{"formula": "PbGe5Si2", "sg": "Pmm2", "xc": "BEEF-vdW", "remark": "doubtful: it includes the strain energy of another functional's geometry", "E_f [eV per atom]": 0.16}
{"formula": "Y3Zn2CdIn6", "sg": "C2/m", "case": "[010] axis strained uniaxially by +1%", "xc": "DFT-PBEsol", "softest optical mode frequency at q = 0 (negative if unstable) [cm⁻¹]": 44.27}
{"formula": "V3Rh5", "sg": "Amm2", "xc": "DFT-r2SCAN", "E_f [eV per atom]": -0.40}
{"formula": "BaY2ZnSe5", "sg": "I4/mcm", "case": "lattice parameters set to BaLa2ZnSe5 values", "xc": "HISS", "theoretical energy band gap [eV]": 1.91}
{"formula": "HfNb2O7", "sg": "Pa-3", "case": "under 4 GPa", "xc": "DFT-PBEsol", "volume [Å³/atom]": 17.2}
{"formula": "Ba2Cu3P", "sg": "Pmm2", "xc": "DFT-PBEsol", "remark": "without LO-TO splitting", "highest-frequency Γ mode without LO–TO splitting [cm⁻¹]": 306}
{"formula": "Li3NbTe4", "sg": "P-43m", "xc": "r²SCAN+SOC", "theoretical energy band gap [eV]": 1.65}
{"formula": "Ta3PtB4", "sg": "Pmmm", "xc": "PET-OMat-S (machine-learned potential)", "remark": "without LO-TO splitting", "highest-frequency Γ mode without LO–TO splitting [cm⁻¹]": 752}
{"formula": "SrCdAsI", "sg": "R-3m", "case": "+2% biaxial strain parallel to (0001), zero out-of-plane strain", "xc": "rVV10", "softest optical mode frequency at q = 0 (negative if unstable) [cm⁻¹]": 24.84}
{"formula": "V3Al", "sg": "Pm-3n", "xc": "DFT-r2SCAN", "remark": "doubtful; without LO-TO splitting", "highest-frequency Γ mode without LO–TO splitting [cm⁻¹]": 360}
{"formula": "BaZn", "sg": "Cmcm", "xc": "DFT (LDA)", "remark": "doubtful: it relaxed to a cell whose proportions differ from the given one's by over 8%", "volume [Å³/atom]": 29.2}
{"formula": "Hf4NiSi", "sg": "I422", "xc": "SCAN", "volume [Å³/atom]": 17.7}